Computed values

According to r2SCAN, CaAg2Zn (Pnma) has a Ca 3d partial density of states at the Fermi level per eV per Ca atom of 0.52, an Ag 4d partial density of states at the Fermi level per eV per Ag atom of 0.035 and a Zn 3d partial density of states at the Fermi level per eV per Zn atom of 0.006.

At the r2SCAN level, intermetallic VRh₂Cu (Fm3̄m) shows a reflectance at a wavelength of 450 nm of 71 %, a reflectance at a wavelength of 550 nm of 72 %, a reflectance at a wavelength of 633 nm of 65 % and a reflectance at a wavelength of 650 nm of 66 %.

At the r2SCAN+rVV10 level, Ru₄H₃BC₁₂O₁₂ (Cm) shows a formation energy of -0.61 eV atom⁻¹.

According to r2SCAN, Ni9GaSb2 (P4/mmm) has an absorption cross section per particle volume (C_abs/V) for a small sphere immersed in water, 400 to 700 nm of 20 μm²/μm³ and an absorption cross section per particle volume (C_abs/V) for a small sphere immersed in water, 700 to 1350 nm of 2.9 μm²/μm³.

According to r2SCAN, calcium silver gold germanide (CaAg₂Au₄Ge) (R3̄m) has a Ca 3d partial density of states at the Fermi level per eV per Ca atom of 0.33, an Ag 4d partial density of states at the Fermi level per eV per Ag atom of 0.043, an Au 5d partial density of states at the Fermi level per eV per Au atom of 0.050, a Ge 4s partial density of states at the Fermi level per eV per Ge atom of 0.062 and a Ge 4p partial density of states at the Fermi level per eV per Ge atom of 0.28.

According to r2SCAN, intermetallic Y₂AgAl₈ (P4/mmm) has an average volume per atom of 19.0 A^3/atom.

At the r2SCAN level, intermetallic ZrAgIn (P6̄m2) shows a Zr 4d orbital occupancy per atom of 3.0, a DOS-weighted average of E − EF over occupied Zr 4d states of -1.71 eV, an Ag 4d orbital occupancy per atom of 9.7, a DOS-weighted average of E − EF over occupied Ag 4d states of -5.29 eV, an In 5s orbital occupancy per atom of 1.2 and a DOS-weighted average of E − EF over occupied In 5s states of -6.18 eV.

According to r2SCAN+rVV10, C₁₆H₁₄CoN₈ (P2₁/c) has a ⟨V_Bader⟩(Co) of 8.9 Å^3, a ⟨V_Bader⟩(C) of 9.8 Å^3, a ⟨V_Bader⟩(N) of 17.5 Å^3 and a ⟨V_Bader⟩(H) of 6.7 Å^3.